According to LDA on r2SCAN+rVV10 geometries, an antipolar Pbca Hf0.5Zr0.5O2 (100) slab in vacuum (6 cation layers) (indexed on a 10.0 × 5.2 × 5.1 Å cell, Hf and Zr in alternate planes, with 2 H2O taken up on each face per 27 Å² cell) (remark: not checked against measurements) has an energy relative to the bulk monoclinic (P21/c) phase and free H2O at 0 K of -94.0 meV per cation and an energy of the crystal that it was cut from relative to the bulk monoclinic (P21/c) phase of 26.8 meV per cation. According to ωB97X-D3(BJ), the reactant-side complex (gas-phase ligand exchange, InCl3 + Zn(C2H5)2 → In(C2H5)Cl2 + Zn(C2H5)Cl) (singlet) has a Zn-Cl distance (bond that the reaction forms) of 3.00 Å and a Zn-Cl Mayer bond order (bond that the reaction forms) of 0.10. According to PBE0-D3(BJ)//ωB97X-D3(BJ), gaseous Fe(dmbd)(CO)2 (name: dicarbonyl(2,3-dimethylbutadiene)iron) (remark: not checked against measurements) has an anion vertical detachment energy of 1.91 eV. At the r2SCAN+rVV10 level, the removal of one surface atom as WF4(g) on F/W(110) with 7.1 F atoms nm⁻² adsorbed on the originally clean surface (0.85 nm² cell) (remark: not checked against measurements; an upper bound) shows a removal energy (at the easiest site found, with any ligands taken from the surface) of 7.97 eV. At the r2SCAN level, an O atom (bonded to 1 In, 1 Ga and 1 Zn; 2.79 Å from the defect) at an O vacancy holding one H (charge -1; as H on metal; the missing O was bonded to 4 In; nearest metals In at 1.9 Å, In at 2.0 Å, In at 2.5 Å, In at 2.7 Å and Ga at 3.6 Å) in low-density a-InGaZnO4 model with ρ = 5.53 g·cm⁻³ (remark: such values missed their lab check; a learned potential made the glass; metals trap two of the electrons, and in HSE06 such forms are almost never as stable as charge +1; includes a lasting rearrangement of the glass) shows a quadrupole coupling C_Q of ¹⁷O of 4.92 MHz and a field-gradient asymmetry η of 0.41. According to r2SCAN, an In atom (bonded to 6 O at 2.10 to 2.30 Å) in a-InGaZnO (In:Ga:Zn = 3:1:2) (defect-free, quenched sample 7) (remark: such values missed their lab check, which had only other elements; a learned potential made the glass) has a quadrupole coupling C_Q of ¹¹⁵In of 158 MHz and a field-gradient asymmetry η of 0.70. According to HSE06 on r2SCAN geometries, an O atom (of a hydroxyl; neighbours Zn at 2.06 Å (which has 4 O), In at 2.30 Å (6 O), In at 2.37 Å (6 O); H at 0.970 Å; 0.97 Å from the defect) at interstitial H (charge -1; as a hydroxyl; nearest metals Zn at 2.7 Å, In at 2.7 Å, In at 2.8 Å, Zn at 2.8 Å and In at 3.0 Å) in amorphous InZnO_x (In/Zn = 1/1) (remark: such values missed their lab check; a learned potential made the glass; it may ionize in a larger cell; metals trap two of the electrons, and in HSE06 such forms are almost never as stable as charge +1; includes a lasting rearrangement of the glass) has a quadrupole coupling C_Q of ¹⁷O of -6.60 MHz and a field-gradient asymmetry η of 0.17. According to rev-vdW-DF2, Mo((CH3)3CNH2)((CH3)3CN)(NH2) adsorbed on Mo/N-terminated β-Mo2N(001) has a shortest bond from adsorbate Mo to surface Mo of 2.50 Å, a shortest bond from adsorbate N to surface Mo of 2.08 Å, a longest C-C bond length within the adsorbate of 1.54 Å, a longest Mo-N bond length within the adsorbate of 2.33 Å and a longest C-N bond length within the adsorbate of 1.51 Å. As measured, Ti2Rh (I4/mmm) has a = 3.078, c = 9.882 Å (MoSi2 type). According to PBEsol, tetragonal Ti2Rh (space group I4/mmm, #139) has a lattice constant a of 3.033 Å and a lattice constant c of 9.686 Å. At the r2SCAN level, tetragonal MoSi2 (space group I4/mmm, #139) (C11b structure, in tension along [100], other stresses relaxed) shows a true tensile stress (at 1% tensile strain) of 3.76 GPa, a true tensile stress (at 2.5% tensile strain) of 9.09 GPa, a true tensile stress (at 5% tensile strain) of 17.2 GPa, a true tensile stress (at 7.5% tensile strain) of 24.2 GPa, a true tensile stress (at 10% tensile strain) of 30.3 GPa and a true tensile stress (at 12.5% tensile strain) of 35.3 GPa. According to LDA, Sc/F co-doped SrTiO3 perovskite (1 Sc replacing Ti and 1 F replacing O per 4 f.u.) (lowest arrangement found, stress-free, space group Pm, pseudocubic axes a ≤ b ≤ c, single domain at 0 K and fixed strain) (remark: the same calculation in r2SCAN+rVV10 missed its lab check; functionals disagree on how polar it is; the cell is polar, so this may be a frozen ferroelectric's response; omits the quantum motion that keeps real SrTiO3 non-polar) has a permittivity between fields of ±1 MV/cm (along a) of 92.6, a polarization induced by 1 MV/cm (along a, in the stiffer sense) of 7.63 μC/cm², an energy density stored at 1 MV/cm (along a, in the stiffer sense) of 3.54 J/cm³, a polarization induced by 1 MV/cm (along a, in the softer sense) of 8.59 μC/cm² and an energy density stored at 1 MV/cm (along a, in the softer sense) of 4.03 J/cm³. According to PBE0-D3(BJ)//ωB97X-D3(BJ), the gas-phase ion-pair formation e⁻ + InMePh → InMe⁺ + Ph⁻ + e⁻ (remark: not checked against measurements) has a thermochemical threshold energy at 0 K of 7.90 eV. According to r2SCAN+rVV10//rev-vdW-DF2, SiCl transfer from adsorbed cyclo[CH(SiCl)CHCHCHCH] to the Si-terminated C49-TiSi2(021) surface (axes a < c < b) to leave adsorbed Cp (remark: the same calculation in rev-vdW-DF2 missed its lab check) has an activation barrier from the adsorbed reactant of 0.77 eV. At the rev-vdW-DF2//r2SCAN+rVV10 level, the reaction Si2H6(g) → SiH3* + SiH3* (dissociative adsorption; the two halves go to facing atoms of two dimer rows) at whichever two nearby dimer atoms give the lowest path (bare Si and bare Si) on clean strained Si(001)-(2×1), ε∥ = −3.0% (2.22 nm² cell) (remark: r2SCAN+rVV10 missed its lab check on barriers; a state with two lone dangling bonds may have a lower, spin-polarized form) shows an activation barrier (from the adsorbed state) of 0.54 eV, a transition-state energy (relative to the separated reactants) of -0.06 eV, a reverse barrier of 1.58 eV and an overall barrier (largest rise from any state to a later one) of 0.54 eV. According to r2SCAN with HSE06 band edges, a Mn substitutional on Si in beta-Si3N4 (space group P6_3/m, #176) (remark: a further charge may be stable; this method missed its lab check) has a highest stable charge of 1 e and a lowest stable charge of -2 e. According to r2SCAN with HSE06 band edges, an Er substitutional on C in 4H-SiC (on the 2a site with 4 Si neighbours at a mean 1.89 Å) (remark: a further charge may be stable; a charge may not be stable; this method missed its lab check) has a highest stable charge of 5 e. At the r2SCAN+rVV10 level, the reaction C4H12NSi* + H2O → C4H13NOSi + H* at a full inhibitor layer of bis(dimethylamino)dimethylsilane (bound by SiMe2(NMe2)2 + H* → SiC4H12N* + C2H7N; 1.4 per nm²) on Cu2O(100) slab with 5.6 bridge-bonded OH per nm² (native Cu oxide model) (1.43 nm² cell) shows a length of the new H-O bond in the product of 0.97 Å. At the r2SCAN level, the symmetric Σ17 (410) [001] tilt boundary in body-centered cubic molybdenum shows a radius of the largest interstitial hole, to the nearest nucleus of 2.27 Å. According to r2SCAN+rVV10, rock salt Al0.67Sc0.33N with Hf on 18.8% of the cation sites and compensating vacancies on 6.25% of the cation sites (stress-free, one quasi-random Al20Sc16Hf9N48 cell) has a mean Bader charge of Sc of 1.89 e, a mean Bader charge of Al of 2.51 e, a mean Bader charge of Hf of 2.37 e and a mean Bader charge of N of -2.12 e. According to HISS, a Si vacancy near the SiO2/4H-SiC interface, with SiO2 on both polar faces (3.8 Å into the 4H-SiC from interface 2, the C face, (000-1), of 4H-SiC against SiO2, at a site bonded to 4 C, Fermi level at the VBM of 4H-SiC, against Si) (remark: one site in one model; the defect moves or rebonds away from this site; not checked against measurements) has a formation energy (charge +2) of 4.23 eV, a formation energy (charge +1) of 5.65 eV and a formation energy (charge 0) of 7.87 eV. At the r2SCAN + Boltzmann transport with a constant mean free path level, orthorhombic LuRuGe (space group Pnma, #62) (r2SCAN structure, axes b < a < c) (remark: not checked against measurements) shows a transverse orbital magnetoresistance Δρ/ρ (averaged over three axes, with field times mean free path at 100 T nm) of 1.5 %, a transverse orbital magnetoresistance Δρ/ρ (averaged over three axes, with field times mean free path at 1000 T nm) of 45 %, a longitudinal orbital magnetoresistance Δρ/ρ (averaged over three axes, with field times mean free path at 100 T nm) of 0.89 % and a longitudinal orbital magnetoresistance Δρ/ρ (averaged over three axes, with field times mean free path at 1000 T nm) of 18 %. At the PBE0-D3(BJ)/SMD//B3LYP-D4 level, Ge–Si bond breaking mediated by two HF in the SiGe model compound Ge(SiH3)(OH)2-SiH3 in water (3 further explicit waters, etchant at 1 mol/L, its parts already together, direct path with no adduct) (remark: this method missed its lab check; in ωB97M-V/SMD it lies below a neighboring minimum, so is no barrier from that side) shows a Gibbs energy of the second transition state relative to the separated reactants (2 H transfers, 25 °C) of 136.5 kJ/mol. According to rev-vdW-DF2//r2SCAN+rVV10, the reaction 1/2 H2(g) → H(surface) on initially bare bixbyite In2O3(111), after adsorbing 6.8 H per nm² (1.78 nm² cell) (remark: not checked against measurements; a rebuilt layer, which a real surface needn't reach; electrons probably enter the slab's conduction band, so it's sensitive to the cell and method) has a mean reaction energy (from zero up to this coverage) of -0.25 eV and a mean reaction energy (from 4.5 per nm² up to this coverage) of 0.00 eV. At the r2SCAN level, an added hydrogen atom in amorphous Ni50Zr50 (mean over cells) (remark: this method missed its lab check on diffusion barriers; the glass itself settled at a site, which makes this unsure; a learned potential made the glass) shows a zero-point correction to the solution energy at the most stable site (from H2 gas) of 0.07 eV and a zero-point correction to the activation energy of diffusion of -0.03 eV. At the DD-RSH-CAM level, Fe in an interstitial position in anatase (TiO2) (remark: this charge state isn't settled) shows a distance from the Fe atom to its nearest neighbour, O (charge +6) of 1.80 Å, a distance from the Fe atom to its nearest neighbour, O (charge +3) of 1.91 Å, a distance from the Fe atom to its nearest neighbour, O (charge +2) of 1.99 Å, a distance from the Fe atom to its nearest neighbour, O (charge +1) of 1.96 Å and a distance from the Fe atom to its nearest neighbour, O (charge 0) of 1.97 Å. According to r2SCAN+rVV10, the short-circuited CoSi2/o-Hf0.5Zr0.5O2/CoSi2 heterostructure (polar Pca2_1 phase, Co-terminated electrodes, all layers (001)-oriented) (8 cation planes thick, ordered alloy, fluorite-type CoSi2 strained to fit the film, abrupt single-domain model, polarization counted from cubic fluorite, polarized from bottom to top, with one O moved from the film's outermost layer into the electrode at the top interface, one per 53 Å², neutral cell) (remark: not checked against measurements; the electrode is strained by up to 5.1%; an unfinished lab check has two electrodes in the wrong order) has an energy to move that O into the electrode of 3.61 eV. According to rev-vdW-DF2, CHCHCHC adsorbed on Rh(211) has a shortest bond from adsorbate C to surface Rh of 1.98 Å, a longest C-C bond length within the adsorbate of 1.45 Å and a C-H bond length within the adsorbate of 1.10 Å. At the transition-state theory on rev-vdW-DF2//r2SCAN+rVV10 level, HfCl4 adsorbed on a full inhibitor layer of methanesulfonic acid (bound by MeSO3H → CH3SO3* + ½ H2; 5.7 per nm²), less one molecule per cell, on clean ruthenium (0001) surface (1.57 nm² cell) (remark: not checked against measurements; a better pose may have been missed; the inhibitors move aside, over an unknown barrier; with estimated vibrations) shows a Arrhenius activation energy of molecular desorption (250 °C) of 1.25 eV, a log10 of the rate constant of molecular desorption in s⁻¹ (150 °C) of 2.1, a log10 of the rate constant of molecular desorption in s⁻¹ (250 °C) of 5.0 and a log10 of the rate constant of molecular desorption in s⁻¹ (350 °C) of 6.9. According to LAK on r2SCAN geometries, an In atom (neighbours O at 2.11, 2.13, 2.13 and 2.19 Å; nearest metal In at 3.25 Å; 2.06 Å from the defect) with the most spin in its sphere at an O vacancy (charge +1; the missing O was bonded to 4 In; nearest metals In at 2.1 Å, In at 2.1 Å, In at 2.4 Å, In at 2.4 Å and Ga at 3.8 Å) in amorphous InGaO_x (In/Ga = 2/1) (remark: a learned potential made the glass; it may ionize in a larger cell) has a net s spin on the atom (in its PAW sphere) of 0.061 electrons, a net p spin on the atom (in its PAW sphere) of 0.047 electrons and a net d spin on the atom (in its PAW sphere) of 0.009 electrons. At the transition-state theory on r2SCAN+rVV10 level, one N2 molecule in hydrogenated amorphous silicon carbonitride (a-SiCN:H, 21 at.% H, Si46N32C26H28 cell) (at one cell's bottleneck, centred 1.21 Å from the nearest atom of the undisturbed glass, closest contact N to H 1.93 Å) (remark: not checked against measurements; the glass is a bond-switching model; for the intact gas, which may also react with the glass; the gas only turns or shifts at the saddle; the gas is partly an ion, which semilocal DFT favours; uncertain by an order of magnitude or more; a real film may be far more permeable) shows a log10 of the permeability in mol/(m s Pa) (that cell's, dilute gas, 25 °C) of -91.5, a log10 of the permeability in mol/(m s Pa) (that cell's, dilute gas, 200 °C) of -63.6 and a log10 of the permeability in mol/(m s Pa) (that cell's, dilute gas, 400 °C) of -49.4. At the r2SCAN on r2SCAN+rVV10 geometries level, reacted MeSH (split into CH3S (on Si) and H (on Si)) on bare, unpassivated NiSi(010) (space group No. 62, Pnma setting, b shortest) (coverage 0.89 per nm²) (remark: the thin slab distorts; the surface is metastable, as it has a lower form; other products may be lower) shows a work function with the adsorbate of 4.28 eV. At the detailed balance with unit sticking on r2SCAN+rVV10//rev-vdW-DF2 level, SiCl3N(CH3)2 adsorbed on the Si-terminated Mo5Si3(110) surface (remark: the same calculation in rev-vdW-DF2 missed its lab check on binding energies) shows a log10 of the desorption rate constant in s⁻¹ (200 °C) of 11.5, a log10 of the desorption rate constant in s⁻¹ (300 °C) of 12.5 and a log10 of the desorption rate constant in s⁻¹ (400 °C) of 13.1.